{"compound": "FeCoPd2P2", "space_group": "P-4m2", "system": "Ag substituting for Pd, 1 in 8", "method": "r2SCAN-L", "remark": "doubtful: it includes the strain energy of another functional's geometry", "substitutional energy [eV]": 0.92}
{"compound": "WMo3S2Te6", "space_group": "Pm, monoclinic", "system": "Nb_{Mo} (site 3 of 3), 1-in-6 replacement", "method": "optB88-vdW", "remark": "doubtful: it includes the strain energy of another functional's geometry", "substitutional energy [eV]": -1.02}
{"compound": "Pb4Hf3TiO12", "space_group": "Pm, monoclinic", "system": "Al_{Pb} (site 3 of 3), 1-in-8 replacement", "method": "r²SCAN", "substitutional energy [eV]": -0.55}
{"compound": "MnTiVSe4", "space_group": "P1, triclinic", "system": "Sn_{Ti}, 1-in-4 replacement", "method": "HSE06", "substitutional energy [eV]": 2.98}
{"compound": "stannite Cu2ZnGeSe4", "space_group": "I-42m", "system": "In substituting for Zn, 1 in 4", "method": "LDA", "remark": "doubtful: it includes the strain energy of another functional's geometry", "substitutional energy [eV]": 0.71}
{"compound": "Ba2Ag2SeTeF2", "space_group": "P4mm, tetragonal", "system": "Br_{Se}, 1-in-4 replacement", "method": "LDA", "remark": "doubtful: it includes the strain energy of another functional's geometry", "substitutional energy [eV]": 0.32}
{"compound": "YInV2O8", "space_group": "I-4m2, tetragonal", "system": "Mo_{V} (site 2 of 2), 1-in-8 replacement", "method": "r²SCAN", "substitutional energy [eV]": 2.65}
{"compound": "TaNbIn", "space_group": "I4mm, tetragonal", "system": "Sn_{In}, 1-in-9 replacement", "method": "PET-MAD-S 1.6 (machine-learned potential)", "substitutional energy [eV]": -0.23}
{"compound": "CaCo2BP", "space_group": "I4mm", "system": "Fe substituting for Co, 1 in 10", "method": "optB88-vdW", "remark": "doubtful: it includes the strain energy of another functional's geometry", "substitutional energy [eV]": 0.12}
{"compound": "CuBi4Te7", "space_group": "P-3m1, trigonal", "system": "Ti_{Bi} (site 2 of 2), 1-in-12 replacement", "method": "LDA", "substitutional energy [eV]": -1.08}
{"compound": "Ga3AlN4", "space_group": "R3m, rhombohedral", "system": "As_{N} (site 4 of 4), 1-in-16 replacement", "method": "r2SCAN+D3(BJ)", "substitutional energy [eV]": 4.84}
{"compound": "ZnWN2", "space_group": "P63mc, hexagonal", "system": "Bi_{W}, 1-in-8 replacement", "method": "SG4", "remark": "doubtful: it includes the strain energy of another functional's geometry", "substitutional energy [eV]": 8.25}
{"compound": "YCo2P2", "space_group": "P4/nmm, tetragonal", "system": "Zn_{Co} (4-fold site), 1-in-16 replacement", "method": "HSE06", "remark": "doubtful: it includes the strain energy of another functional's geometry", "substitutional energy [eV]": -0.19}
{"compound": "InGaSb2", "space_group": "Pm, monoclinic", "system": "Ge_{Sb} (site 5 of 6), 1-in-12 replacement", "method": "r2SCAN+D3(BJ)-ATM", "substitutional energy [eV]": 0.66}
{"compound": "wurtzite ZnSe", "system": "Zr_{Zn}, 1-in-24 replacement", "method": "HSE06", "substitutional energy [eV]": 1.12}
{"compound": "L12 TiAl3", "system": "Pd_{Ti}, 1-in-8 replacement", "method": "r²SCAN", "substitutional energy [eV]": 0.45}
{"compound": "two-layer pseudowollastonite (CaSiO3)", "system": "Lu_{Ca} (site 2 of 2), 1-in-6 replacement", "method": "r2SCAN+D3(BJ)", "substitutional energy [eV]": 2.07}
{"compound": "Hf3Ti3C2N4", "space_group": "P4mm, tetragonal", "system": "O_{N} (site 3 of 4), 1-in-16 replacement", "method": "vdW-DF2", "remark": "doubtful: it includes the strain energy of another functional's geometry", "substitutional energy [eV]": -2.19}
{"compound": "Pd5Sn", "space_group": "C2/m, monoclinic", "system": "Pt_{Pd} (site 3 of 3), 1-in-30 replacement", "method": "MACE-MPA-0 (machine-learned potential)", "substitutional energy [eV]": 0.12}
{"compound": "Ge", "space_group": "P43212", "system": "Re substituting for Ge (site 1 of 2), 1 in 48", "method": "MACE-MPA-0 (machine-learned potential)", "substitutional energy [eV]": 2.71}
{"compound": "Al4As3Sb", "space_group": "Cm", "system": "Cd substituting for Al (site 3 of 6), 1 in 24", "method": "MACE-MPA-0+D3(BJ) (machine-learned potential)", "substitutional energy [eV]": 0.75}
{"compound": "CrAlF6", "space_group": "P-31c, trigonal", "system": "Hg_{Al}, 1-in-6 replacement", "method": "r²SCAN", "remark": "doubtful", "substitutional energy [eV]": 10.61}
{"compound": "CuCoAs", "space_group": "P4/nmm, tetragonal", "system": "Sn_{As}, 1-in-8 replacement", "method": "HSE06", "remark": "doubtful: it includes the strain energy of another functional's geometry", "substitutional energy [eV]": 0.75}
{"compound": "Hf2TaS4Se2", "space_group": "P-3m1, trigonal", "system": "Cl_{S} (site 2 of 2), 1-in-16 replacement", "method": "r2SCAN+D3(BJ)", "substitutional energy [eV]": 0.11}
{"compound": "AlB2-type TaB2", "system": "Ag_{Ta}, 1-in-24 replacement", "method": "HSE06", "remark": "doubtful", "substitutional energy [eV]": 4.32}
{"compound": "SnBiSe", "space_group": "P3m1", "system": "Pb substituting for Bi (next to 3 Bi and 3 Se), 1 in 8", "method": "HSE06", "remark": "doubtful: it includes the strain energy of another functional's geometry", "substitutional energy [eV]": 0.27}
{"compound": "fcc Pt", "system": "Sn_{Pt}, 1-in-27 replacement", "method": "r²SCAN", "remark": "doubtful", "substitutional energy [eV]": -1.45}
{"compound": "orthorhombic CuGeO3", "system": "Ag_{Ge}, 1-in-8 replacement", "method": "PET-OMat-S+D3(BJ) (machine-learned potential)", "remark": "not the ground state", "substitutional energy [eV]": 5.74}
{"compound": "Ti2Sn", "space_group": "P63/mmc, hexagonal", "system": "Sb_{Sn}, 1-in-12 replacement", "method": "PBEsol", "substitutional energy [eV]": -0.12}
{"compound": "CuInSTe", "space_group": "Cc, monoclinic", "system": "Br_{Te}, 1-in-8 replacement", "method": "HSE06", "substitutional energy [eV]": 0.73}
{"compound": "CaPd6Sn6", "space_group": "C2/m, monoclinic", "system": "In_{Sn} (site 2 of 3), 1-in-12 replacement", "method": "PBEsol", "substitutional energy [eV]": -0.02}
{"compound": "Ca2Cu4PtGe3", "space_group": "C222, orthorhombic", "system": "Si_{Ge} (4-fold site), 1-in-9 replacement", "method": "BEEF-vdW", "substitutional energy [eV]": 0.03}